First-principles data

Calculations on monoclinic Mn3CaN3 (P21/m) with r²SCAN yield a calculated band gap of 0.00 eV.

Calculations on monoclinic ZnAu8Mn2 (C2/m) with r²SCAN yield a quadrupole coupling size (Zn) of 3.37 MHz and a highest NQR line (Zn) of 1.00 MHz.

Calculations on tetragonal PdRhSrAs2 (I-4m2) with r²SCAN yield a volume of 19.7 Å³ per atom.

Calculations on orthorhombic Al5PtRhLa (Imm2) with r²SCAN yield a states at the Fermi level per eV per atom of its element (La 5d) of 0.41, a states at the Fermi level per eV per atom of its element (La 4f) of 0.091, a states at the Fermi level per eV per atom of its element (Rh 4d) of 0.33, a states at the Fermi level per eV per atom of its element (Pt 5d) of 0.15 and a states at the Fermi level per eV per atom of its element (Al 3p) of 0.23.